Simulation summary

compound & symmetry & theory & result \\
\hline
Pt2AgSn & Fm-3m & r2SCAN meta-GGA & reflectance dip wavelength 460 nm; dip reflectance 32 % \\
Mg10AuBi4 & I4/m & r²SCAN+rVV10 & DOS(E_F) 0.30 per eV per atom \\
CeY3N4 & P2/c & r2SCAN meta-GGA & E_form -1.88 eV per atom \\
NiZn2 & Cmcm & r2SCAN meta-GGA & energy width ΔE of the hyperbolic window 0.00 eV; average interband ε₂ between 800 and 2500 nm 32 \\
LaPtAl4 & Cmcm & r2SCAN meta-GGA & real part ε_1 of the complex permittivity for 633 nm light -4.7; imaginary part of the relative permittivity at 633 nm 21 \\
Ba6Rh5O16 & Cmce & r2SCAN meta-GGA & J_s 0.088 T; spin polarization ratio at the Fermi level -94 % \\
AgBrF & C2/c & HSE06 hybrid DFT & theoretical VBM–CBM gap 0.00 eV \\
Li7MoO6 & P1 & r²SCAN+U & electron density-of-states effective mass 5.3 mₑ; CB effective density of states at room temperature 3.1e+20 per cm³; energy offset of the next same-spin conduction band 0.07 eV; opposite-spin CB edge relative to the overall CB minimum 0.55 eV; hole effective mass 7.1 mₑ; valence-band density-of-states effective mass 9.4 mₑ \\
Mg3ScS4 & I4/mmm & r2SCAN meta-GGA & scandium 3d occupation number per atom 2.0; sulfur 3p occupation number per atom 5.3; centre of gravity of the occupied S 3p states with respect to the Fermi energy -5.59 eV \\
sodium lanthanum sulfate (NaLa(SO4)2) & P-1 & HSE06 hybrid DFT & theoretical VBM–CBM gap 7.51 eV \\
SrUO2(SeO3)2 & P-1 & r²SCAN shifted to the HSE06 gap & principal refractive index at 589 nm (axis inclined 25° to c) 1.82; refractive index for 589 nm light polarised at an angle of 26° to the a-axis 1.87; refractive index at 589 nm in a direction 19° from the b axis 1.91 \\
CoIr4Ga3 & I4/mmm & r2SCAN meta-GGA & unscreened Drude plasma energy 4.70 eV; smallest principal value of unscreened ħω_p 4.21 eV; energy of the lowest plasmon mode 20.29 eV; solar absorptance α_s (opaque) 48 %; visible light transmittance of a 10 nm film 22 %; energy width ΔE of the hyperbolic window 0.00 eV \\
Rb3Au3Bi2 & R-3m & r²SCAN+rVV10 & energy above hull (E_hull) 0.0 meV per atom; E_coh 2.79 eV per atom; mass density 7.95 g/cm3; formation energy with SOC -0.375 eV per atom \\
KTiVCl6 & C2/c & r²SCAN+U+rVV10 & potassium 3p occupation number per atom 6.0; centroid of the occupied K 3p PDOS (E_VBM = 0) -13.24 eV; titanium 3d occupation number per atom 2.4; centroid of the occupied Ti 3d PDOS (E_VBM = 0) -3.02 eV; vanadium 3d occupation number per atom 3.6; centroid of the occupied V 3d PDOS (E_VBM = 0) -0.85 eV \\
MgNiSi & I4/mmm & r2SCAN meta-GGA & average QTAIM atomic volume of Mg 6.1 Å^3; average QTAIM atomic volume of Ni 14.9 Å^3; average QTAIM atomic volume of Si 23.8 Å^3 \\
Cu2CoSnSe4 & I-4 & r2SCAN meta-GGA & Co-projected spin moment magnitude from a calculation with spin-orbit coupling 2.26 μB \\